DFT results

When MnFeCo2Ni6 (P21/m) is calculated with DFT (r2SCAN), the mean distance from Fe to its 12 nearest neighbours is 2.495 Å and the mean distance from Co to its 12 nearest neighbours is 2.485 Å.
We ran hybrid DFT (HSE06) on a zinc dopant on an aluminum site in Mo-Ru-Al compound MoRu3Al2 (P4/mmm) (1 in every 8 substituted) and found that its density of states within about 0.4 eV of the Fermi level is 0.381 states/eV per atom.
When BaNiGe2 (R-3m) is calculated with DFT (PBEsol), the calculated band gap is 0.00 eV.
When a silver dopant on a magnesium site (4-fold site) in beta′-Mg9Si5 (1 in every 18 substituted) is calculated with SevenNet-l3i5 (machine-learned potential), the substitution energy is -0.07 eV.